{"formula": "alpha-Zr", "sg": "P63/mmc", "case": "(11-20) surface, 11.1 Å film", "xc": "PBEsol", "near-Fermi-level density of states (DOS, window half-width ≈ 0.2 eV) [states/eV per atom]": 1.125}
{"formula": "AlAuTe2", "sg": "P3m1", "xc": "PBEsol", "near-Fermi-level density of states (DOS, window half-width ≈ 0.2 eV) [states/eV per atom]": 0.273, "Fermi velocity averaged over the Fermi surface [10⁵ m/s]": 3.216}
{"formula": "(100)-oriented CaGe2Mn2 surface", "sg": "I4/mmm", "case": "5.9 Å slab", "xc": "PBEsol", "near-Fermi-level density of states (DOS, window half-width ≈ 0.2 eV) [states/eV per atom]": 0.653, "spin polarization near the Fermi level [%]": -30.21, "largest local spin magnetic moment μ_spin [μB]": 2.821}
{"formula": "(10-10)-oriented Li6NaSc surface", "sg": "R-3m", "case": "7.2 Å slab", "xc": "RPBE", "near-Fermi-level density of states (DOS, window half-width ≈ 0.2 eV) [states/eV per atom]": 0.804}
{"formula": "Th2SiGe", "sg": "Pmc21", "case": "(010) surface, 11.7 Å film", "xc": "r2SCAN", "near-Fermi-level density of states (DOS, window half-width ≈ 0.2 eV) [states/eV per atom]": 0.838}
{"formula": "Ta3Br8", "sg": "P-3m1", "case": "sheet, 2 layers", "xc": "PBE+D3(BJ)", "near-Fermi-level density of states (DOS, window half-width ≈ 0.2 eV) [states/eV per atom]": 0.478}
{"formula": "(0001)-oriented Al2Li3 surface", "sg": "R-3m", "case": "4.7 Å slab", "xc": "PBE+D3(BJ)", "near-Fermi-level density of states (DOS, window half-width ≈ 0.2 eV) [states/eV per atom]": 0.576}
{"formula": "(100)-oriented Si2TiZr surface", "sg": "Pmn2_1", "case": "9.2 Å slab", "xc": "LDA", "near-Fermi-level density of states (DOS, window half-width ≈ 0.2 eV) [states/eV per atom]": 0.513}
{"formula": "(010)-oriented Si4TiZr surface", "sg": "Amm2", "case": "9.0 Å slab", "xc": "revPBE", "near-Fermi-level density of states (DOS, window half-width ≈ 0.2 eV) [states/eV per atom]": 0.491}
{"formula": "2H AlCu3 martensite", "xc": "PBE", "near-Fermi-level density of states (DOS, window half-width ≈ 0.2 eV) [states/eV per atom]": 0.329}
{"formula": "MoRu3", "sg": "P63/mmc", "xc": "PBE", "near-Fermi-level density of states (DOS, window half-width ≈ 0.2 eV) [states/eV per atom]": 1.018}
{"formula": "Au3In", "sg": "Pmmn", "xc": "PBEsol", "near-Fermi-level density of states (DOS, window half-width ≈ 0.2 eV) [states/eV per atom]": 0.297}
{"formula": "CRuS", "sg": "Pmn2_1", "xc": "PBE", "near-Fermi-level density of states (DOS, window half-width ≈ 0.2 eV) [states/eV per atom]": 0.214}
{"formula": "CGe2Si", "sg": "P3m1", "xc": "WC", "near-Fermi-level density of states (DOS, window half-width ≈ 0.2 eV) [states/eV per atom]": 0.151, "Fermi velocity averaged over the Fermi surface [10⁵ m/s]": 4.401}
{"formula": "(0001)-oriented hcp Au surface", "case": "12.2 Å slab", "xc": "PBE", "near-Fermi-level density of states (DOS, window half-width ≈ 0.2 eV) [states/eV per atom]": 0.316}
{"formula": "(10-10)-oriented C2MoV surface", "sg": "R-3m", "case": "3.5 Å slab", "xc": "PBEsol", "near-Fermi-level density of states (DOS, window half-width ≈ 0.2 eV) [states/eV per atom]": 0.771}